Computed values

Task: estimate the PBEsol result for Si: silicon with 2 B added and 4 Si removed, in charge state −1, structure 4ef3e0.
Answer: energy relative to the initial configuration -0.20 eV

Task: estimate the PBEsol result for HfO2: monoclinic HfO2 with 2 C and 1 N added, and 1 O removed, in charge state +1, structure a8f632.
Answer: energy relative to the initial configuration -0.54 eV